First-principles data

According to DFT (LDA), the (010) orthorhombic iron tetraboride surface (5.3 Å film) (remark: doubtful: it includes the strain energy of another functional's geometry) has a surface energy per unit area of 4.52 J/m^2.
At the MACE-MPA-0 (machine-learned potential) level, the (0001) C40 tantalum digermanide surface (9.1 Å film) shows a surface energy per unit area of 1.48 J/m^2.
At the DFT-PBE level, the (10-11) surface of Co6MoSi6 (space group P6/mmm) (3.7 Å film) shows a surface energy per unit area of 1.97 J/m^2.
At the MACE-MPA-0 (machine-learned potential) level, the (001) AuGa surface (space group Pnma) (12.9 Å film) shows a surface energy per unit area of 0.61 J/m^2.
According to SevenNet-l3i5 (machine-learned potential), the (11-20) CdHgS2 surface (space group P3m1) (6.3 Å film) has a surface energy per unit area of 0.24 J/m^2.
According to DFT-PBE, the (001) surface of GeSb (space group Fm-3m) (11.4 Å film) (remark: doubtful: it includes the strain energy of another functional's geometry) has a surface energy per unit area of 0.15 J/m^2.
According to MACE-MPA-0 (machine-learned potential), the (11-20) surface of InGaNSb (space group R3m) (3.9 Å film) has a surface energy per unit area of 0.27 J/m^2.
According to DFT-PBE, the (010) TiVSi4 surface (space group Amm2) (5.2 Å film) has a surface energy per unit area of 1.93 J/m^2.
According to vdW-DF-cx, the (11-20) surface of CrMoCN (space group P3m1) (8.4 Å film) (remark: doubtful: it includes the strain energy of another functional's geometry) has a surface energy per unit area of 2.99 J/m^2.
At the DFT-PBEsol level, the (100) GaAl2As3 surface (space group I-4m2) (10.0 Å film) shows a surface energy per unit area of 0.78 J/m^2.
At the DFT-PBE level, the (11-20) ScCdInO4 surface (space group R3m) (7.0 Å film) shows a surface energy per unit area of 0.89 J/m^2.
At the revPBE level, the (110) Al2Ru surface (space group Fm-3m) (10.2 Å film) (remark: doubtful: it includes the strain energy of another functional's geometry) shows a surface energy per unit area of 1.35 J/m^2.
According to DFT-PBE, the (11-20) HfNbCN surface (space group R3m) (6.4 Å film) has a surface energy per unit area of 2.88 J/m^2.
According to DFT-PBEsol, the (11-20) Fe2Ni2AsP surface (space group R-3m) (5.6 Å film) has a surface energy per unit area of 1.62 J/m^2.
At the DFT-PBE level, the (111) CaF2-type cobalt disilicide surface (12.3 Å film) (remark: doubtful: it includes the strain energy of another functional's geometry) shows a surface energy per unit area of 1.48 J/m^2.
At the DFT-PBEsol level, the (10-11) hcp iron surface (11.2 Å film) (remark: doubtful: it includes the strain energy of another functional's geometry) shows a surface energy per unit area of 3.67 J/m^2. Experimentally, Fe (δ, Im-3m) has a mean surface energy of 2.08 J/m² (polycrystal).